According to Vashishta (force field), 6H-SiC (initial structure: P63mc, variant 2) has a structural energy difference relative to the P3m1 form of 1.35 meV atom⁻¹.